Computed values

| crystal | space group | case | method | remark | result | observed |
|---|---|---|---|---|---|---|
| LiMnNaS2 | P1, no. 1 | neutral lithium vacancy defect (Vac_Li), 30-site supercell | WC | doubtful | total magnetic moment per cell 0.398 μB; largest atomic spin magnetic moment 4.133 μB | - |
| AuO2Rb5Te | P4/mmm, no. 123 | - | MACE-MPA-0 (machine-learned potential) | - | cell volume per atom 34.5 Å3/atom | - |
| In5Ni | I4/mcm, no. 140 | - | r2SCAN | - | DOS within ~0.4 eV of EF 0.315 states/eV per atom | - |
| Co3Pt | I4/mmm | - | r2SCAN+SOC | - | magnetic moment per atom 1.51 Bohr magnetons per atom | - |
| GaIn4P5 | I-4, no. 82 | neutral hydrogen at an interstitial site (H_i), 30-site supercell | HSE06 | - | theoretical maximum gap around the Fermi energy 1.489 eV; theoretical HOMO-LUMO energy gap ΔEHL 0.000 eV | undoped Ga0.2In0.8P (alloy, F-43m): band gap = 1.54 eV (single crystal, 300 K, direct, absorption) |
| AgCuLiPS4 | Aem2, no. 39 | - | PET-OMat-S+D3(BJ) (machine-learned potential) | - | isotropic shear modulus μ (Hill approximation) 16.30 GPa; E_Hill 44.85 GPa; frequency of the highest optical mode at Γ in the computed cell 521.1 cm-1; mixing enthalpy with respect to Aem2 Ag2CuPS4 and Aem2 Li2CuPS4 5.580 meV atom⁻¹; VRH Poisson's ratio 0.376; aggregate compressional wave velocity VP 4.681 km s⁻¹ | - |
| CuS4Sn2 | I4_1/amd, no. 141 | copper-site zinc (Zn_Cu), 1/4 substitution | OFR2 | doubtful: it includes the strain energy of another functional's geometry | energy of substitution -0.22 eV | - |
| HfPtS4 | C2/m, no. 12 | free-standing 2D crystal, 2 ML | LDA | - | conduction band minimum below the vacuum level 5.17 eV | - |
| CoPtZn2 | Fm-3m, no. 225 | (110) slab, film 10.4 angstroms in thickness | HSE06 | - | vacuum work function 4.67 eV | - |
| AlSi2Ta5 | Fmmm, no. 69 | aluminum-site lead (Pb_Al), 1/4 substitution | BLYP | - | DOS within ~0.4 eV of EF 0.317 states/eV per atom | - |
| angelellite (Fe4As2O11) | P-1 | neutral O vacancy (site 2 of 6), 34-atom cell | HSE06 | not the ground state; doubtful: the result may have an error that comes from the set-up or the analysis | mean radial shift ⟨Δr⟩ of the defect's first neighbours (negative if inward) -0.218 Å | - |
| CaGe2Rh2 | P4/nmm, no. 129 | (100) slab, film 4.2 angstroms in thickness | r2SCAN | - | mean nearest-neighbour (NN) spacing 2.518 Å; vertical distance between the film's topmost and bottommost nuclei 2.166 Å; min. internuclear distance 2.398 Å | - |